Calculated properties

Compound	Symmetry	System	Method	Remark	Defect formation energy [eV]
Al5As3PSb	No. 160	neutral As vacancy (site 1 of 3), 70-atom cell, from the pure elements	DFT-PBEsol	doubtful	4.01
yttrium monoselenide	No. 139	neutral Se vacancy, under -2% of biaxial strain in the (001) plane, 32-atom cell, Y-rich	DFT-PBEsol	-	-0.09
CGeSi2	No. 156	neutral Ge vacancy (site 2 of 2), 32-atom cell, from the pure elements	DFT-PBEsol	doubtful	-1.71
SrAl2Si2	P-3m1	neutral Al-on-Si antisite, 30-atom cell, from the pure elements	PET-MAD-S 1.6 (machine-learned potential)	-	1.24
silicon diselenide	No. 72	neutral interstitial Se, 48-atom cell, Si-rich	r²SCAN+D3(BJ)	doubtful: it includes the strain energy of another functional's geometry	1.75
Ca2N2Zn	No. 139	neutral N vacancy, 25-atom cell, from the pure elements	TPSS	doubtful: it includes the strain energy of another functional's geometry	1.46
tantala	No. 55	neutral O vacancy (site 1 of 3), 28-atom cell, Ta-rich	DFT-PBE	doubtful: it includes the strain energy of another functional's geometry	1.96
Ga2TeSe	P-6m2	neutral Se vacancy, 32-atom cell, from the pure elements	PBE+D3(BJ)	-	3.08
sodium tetraiodoaluminate	No. 62	neutral Na vacancy, 24-atom cell, from the pure elements	DFT-PBEsol	-	3.40
SnGe2Sb6S3Te9	Cm	neutral Te-on-Sb antisite (site 2 of 4), 42-atom cell, from the pure elements	r²SCAN+rVV10	-	1.14
TaCu	R-3m	neutral H interstitial, 32-atom cell, Cu-rich	DFT-PBEsol	doubtful: it includes the strain energy of another functional's geometry	-0.41
GaBAsSb	R3m	neutral As vacancy, 28-atom cell, from the pure elements	MACE-MPA-0 (machine-learned potential)	-	1.66